compound	symmetry	theory	result
hexagonal Sc₃CuIn₃Si₂	P-62m	DFT-r2SCAN	interband ε2 (3 eV) 18; interband ε2 (5 eV) 8.3
simonite (TlHgAs₃S₆)	-	r2SCAN shifted to the HSE06 gap	refractive index at long wavelengths 2.56; electronic permittivity 6.53; refractive index at 589 nm 2.77; birefringence at long wavelengths 0.246; birefringence at 589 nm 0.288; onset of direct absorption at 1 per μm 2.58 eV
trigonal La₃TeI₇	P3m1	r2SCAN+rVV10	calculated least direct gap with spin-orbit coupling 2.47 eV
ZrAgZn	P-6m2	DFT-r2SCAN	states at the Fermi level 0.58 per eV per atom
monoclinic C₂₁H₁₅FO₂S	P2₁	r2SCAN+rVV10	hole mass (along [101]) 1.9 m_e; hole mass (along b) 5.3 m_e
Pb2PtO4	Pbam	r2SCAN shifted to the HSE06 gap	refractive index at long wavelengths 2.50; electronic permittivity 6.24; refractive index at 589 nm 2.75; birefringence at long wavelengths 0.141; birefringence at 589 nm 0.143; onset of direct absorption at 1 per μm 2.13 eV
orthorhombic Sn₄Sb₃Se	Cmmm	r2SCAN+rVV10	volume 27.9 Å³/atom
trigonal MoAlSi	P3₂12	DFT-r2SCAN	resistivity times mean free path along worst axis 24.3 ×10⁻¹⁶ Ω m²
monoclinic MnRuSb₆	C2/m	r2SCAN+rVV10	energy of formation -0.16 eV/atom
CsPb(HF2)3	R-3	DFT-r2SCAN	electron density of states mass 4.5 m_e; effective density of conduction states at 300 K 2.4e+20 per cm³; distance to the next conduction band 0.19 eV; hole mass 9.7 m_e; hole density of states mass 7.7 m_e; effective density of valence states at 300 K 5.4e+20 per cm³
IrTeSe2	P1	DFT-r2SCAN	elastic constant (C44) 32.0 GPa; elastic constant (C55) 18.1 GPa; elastic constant (C66) 22.8 GPa; elastic constant (C14) -1.2 GPa; elastic constant (C15) -0.5 GPa; elastic constant (C16) 13.2 GPa
monoclinic Tl₃AgU₂Se₆	C2/m	r2SCAN+rVV10	sizes of spin moments (with spin-orbit coupling, U) 1.87 μB; net spin moment (with spin-orbit coupling) 3.78 μB per formula unit